Simulation summary

We ran HSE06 on LiAg2TlSe2 (P-3m1) and found that its average electron effective mass is 0.11 m_e.

When Ga5AlP4Sb2 (Pmm2) is calculated with r2SCAN+D3(BJ) (remark: doubtful: it includes the strain energy of another functional's geometry), the heat of formation is -0.39 eV/atom.

When rhombohedral HgMn2GeO6 (No. 146) is calculated with r2SCAN, the magnetic moment per atom is 0.20 μB/atom.

When orthorhombic PdLi4 (No. 71) is calculated with PET-OMAD-S (machine-learned potential), the polycrystalline shear modulus in the Voigt-Reuss-Hill approximation is 11.60 GPa, the Young's modulus E in the Hill approximation is 30.81 GPa, the ν (Hill average) is 0.328, the longitudinal sound velocity vl (polycrystalline) is 3.992 km/s, the transverse sound velocity vt of the polycrystalline aggregate is 2.021 km/s and the elastic-constant Debye temperature TD is 269.5 K.

We ran PBEsol on orthorhombic Zn3SeTe2 (No. 21) (+1.5% equibiaxial strain in (001)) (remark: doubtful: the gap is so narrow that the bands may be crossed or inverted) and found that its calculated lowest direct bandgap is 0.145 eV.

We ran r2SCAN on cubic Ba2SrRuO6 (No. 225) and found that its heat of formation is -2.38 eV/atom.

When tetragonal FePd8 (No. 139) (opposite spins on successive (101) layers) is calculated with r2SCAN, the calculated VBM–CBM gap is 0.00 eV.

When Ta3Cr2 (I4/mmm) (+2.4% biaxial strain in the (001) plane) is calculated with r2SCAN, the mean atomic volume is 15.8 Å³ per atom.